Computed values

We ran RPBE//rev-vdW-DF2 on the reaction Rh(Me-amd)(CO)2* → Rh(Me-amd)(CO)* + CO* on Rh(111) precovered with 15.9 Zn per nm² (1.57 nm² cell, Me-amd: N,N'-dimethylacetamidinate) (remark: the barrier may be too high, as the path starts above the reactants' lowest state) and found that its energy of the transition state relative to the gas-phase reactant is 1.49 eV and its energy of the transition state less that on the clean surface, both relative to the gas is 2.07 eV. We ran r²SCAN+rVV10//rev-vdW-DF2 on the dissociation of adsorbed Ti(N(CH₃)₂)4 into Ti(N(CH₃)₂)3* plus N(CH₃)₂* on C54-structured TiSi₂(111), Si-terminated, preloaded with 13.2 H per square nanometre (1.82 nm² cell) (remark: the same calculation in rev-vdW-DF2 missed its lab check on clean surfaces' barriers; the layer has a lower arrangement that the search missed; the surface itself rearranges; counts from the reactant's rearranged layer; the top may be too high, as its layer is in a higher form than the reactant's; the search may have missed a lower arrangement of the layer; may include a further rebuilding of the surface; any barrier to entering the layer is left out) and found that its energy of the transition state relative to the gas-phase reactant is -0.38 eV. We ran rev-vdW-DF2 on the reaction Ir(EtCp)(cod)* → Ir(EtCp)* + cod* on Ir(211) precovered with 7.7 NH per nm² (1.82 nm² cell, cod: 1,5-cyclooctadiene) (remark: this method missed its lab check on clean surfaces' barriers; the path may rise further; only an estimate, as no saddle converged) and found that its energy of the transition state relative to the gas-phase reactant is 1.31 eV. We ran rev-vdW-DF2 on Mo(CH₂CHCHCH₂)₃_ads → Mo(CH₂CHCHCH₂)₂_ads + CH₂CHCHCH₂_ads on the Mo(110) slab (areal density of preadsorbed CH₂CHCHCH₂ = 1.7 nm⁻²) (1.75 nm² cell) (remark: this method missed its lab check on clean surfaces' barriers; the barrier may be far too high, as the path may not begin at the reactant's lowest pose; a lower path, on which other bonds change too, may exist; any barrier to entering the layer is left out; only an estimate, as no saddle converged) and found that its energy of the transition state relative to the gas-phase reactant is -1.34 eV. We ran RPBE//rev-vdW-DF2 on the reaction SiHCl3* → SiHCl2* + Cl* on Si-terminated Mo3Si(110) precovered with 3.7 PF3 per nm² (1.35 nm² cell) (remark: a lower path, on which other bonds change too, may exist; any barrier to entering the layer is left out) and found that its energy of the transition state relative to the gas-phase reactant is 1.53 eV. When the reaction MoH2Cp2* → MoH2(cyclo[CCHCHCHCH])(Cp)* + H* on Si-terminated tetragonal MoSi2(112) precovered with 4.8 I per nm² (1.65 nm² cell) is calculated with RPBE//rev-vdW-DF2 (remark: the surface itself rearranges; the layer rearranges into a higher form than its reference, and a lower one may exist; any barrier to entering the layer is left out), the energy of the transition state relative to the gas-phase reactant is 3.08 eV. We ran RPBE//rev-vdW-DF2 on the reaction RuCp2* → Ru(cyclo[CCHCHCHCH])(Cp)* + H* on Ru(10-15) precovered with 8.9 O per nm² (1.69 nm² cell) (remark: the layer has a lower arrangement that the search missed; the layer rearranges into a higher form than its reference, and a lower one may exist; the search may have missed a lower arrangement of the layer) and found that its energy of the transition state relative to the gas-phase reactant is 2.05 eV. We ran rev-vdW-DF2 on the reaction ScCp3* → Sc(cyclo[CCHCHCHCH])Cp2* + H* on Al/Sc-terminated Al3Sc(111) precovered with 2.5 (Cp) per nm² (2.03 nm² cell) (remark: this method missed its lab check on clean surfaces' barriers; the surface itself rearranges; any barrier to entering the layer is left out; only an estimate, as no saddle converged) and found that its energy of the transition state relative to the gas-phase reactant is -0.04 eV. We ran RPBE//rev-vdW-DF2 on the reaction SiH3N(CH3)2* → N(CH3)2* + SiH3* on Si-terminated tetragonal WSi2(112) precovered with 4.0 N(CH3)2 per nm² (1.24 nm² cell) (remark: only an estimate, as no saddle converged) and found that its energy of the transition state relative to the gas-phase reactant is 3.50 eV. We ran optB88-vdW//rev-vdW-DF2 on the reaction Co(CH2CHCH2)(CO)3* → Co(CH2CHCH2)(CO)2* + CO* on Si-terminated CoSi2(111) precovered with 6.1 Co per nm² (1.49 nm² cell) (remark: the same calculation in rev-vdW-DF2 missed its lab check on clean surfaces' barriers; the barrier may be far too high, as the path may not begin at the reactant's lowest pose) and found that its energy of the transition state relative to the gas-phase reactant is -2.19 eV. When the reaction Ni(iPr-dad)2* → Ni(CH3CH(CH3)NCHCHNC(CH3)CH3)(iPr-dad)* + H* on Ni/Si-terminated NiSi(111) precovered with 3.9 Cl per nm² (1.54 nm² cell, iPr-dad: 1,4-diisopropyl-1,4-diazabutadiene) is calculated with RPBE//rev-vdW-DF2 (remark: the layer rearranges into a higher form than its reference, and a lower one may exist; the search may have missed a lower arrangement of the layer; any barrier to entering the layer is left out), the energy of the transition state relative to the gas-phase reactant is 1.65 eV. We ran optB88-vdW//rev-vdW-DF2 on the reaction Al(N(CH3)2)3* → Al(N(CH3)2)2* + N(CH3)2* on Al-terminated θ-CuAl2(001) precovered with 2.2 hfac per nm² (1.83 nm² cell, hfac: hexafluoroacetylacetonate) (remark: the same calculation in rev-vdW-DF2 missed its lab check on clean surfaces' barriers; the layer has a lower arrangement that the search missed; the surface itself rearranges; the layer rearranges into a higher form than its reference, and a lower one may exist; the search may have missed a lower arrangement of the layer) and found that its energy of the transition state relative to the gas-phase reactant is -0.04 eV. We ran r²SCAN+rVV10//rev-vdW-DF2 on Co(CO)₄* dissociation to Co(CO)₃* and CO* on Co–Si-terminated CoSi(100) with an adlayer of 20.5 Co atoms nm⁻² (1.17 nm² cell) (remark: the same calculation in rev-vdW-DF2 missed its lab check on clean surfaces' barriers; the energy of spin polarization is rev-vdW-DF2's; the slab's lower magnetic state isn't used; the top lies below the separated reactants or products) and found that its energy of the transition state relative to the gas-phase reactant is -5.42 eV. We ran RPBE//rev-vdW-DF2 on the reaction Ni(iPr-dad)2* → Ni(CH3CH(CH3)NCHCHNC(CH3)CH3)(iPr-dad)* + H* on Al/Ni-terminated NiAl(110) precovered with 7.3 CH3 per nm² (1.64 nm² cell, iPr-dad: 1,4-diisopropyl-1,4-diazabutadiene) (remark: the barrier may be too high, as the path starts above the reactants' lowest state) and found that its energy of the transition state relative to the gas-phase reactant is 3.03 eV and its energy of the transition state less that on the clean surface, both relative to the gas is 1.59 eV. We ran RPBE//rev-vdW-DF2 on the reaction SiCl4* → SiCl3* + Cl* on Si-terminated PtSi(011) (axes b < a < c) precovered with 5.1 Cl per nm² (1.58 nm² cell) (remark: the barrier may be too high, as the path starts above the reactants' lowest state; the layer rearranges into a higher form than its reference, and a lower one may exist) and found that its energy of the transition state relative to the gas-phase reactant is 3.27 eV and its energy of the transition state less that on the clean surface, both relative to the gas is 2.24 eV. When the reaction Ru(Me-amd)2(CO)2* → Ru(Me-amd)2(CO)* + CO* on Al-terminated RuAl(100) precovered with 22.3 Ru per nm² (1.61 nm² cell, Me-amd: N,N'-dimethylacetamidinate) is calculated with optB88-vdW//rev-vdW-DF2 (remark: the same calculation in rev-vdW-DF2 missed its lab check on clean surfaces' barriers; the program warned about an electronic state; the search may have missed a lower arrangement of the layer), the energy of the transition state relative to the gas-phase reactant is -6.25 eV.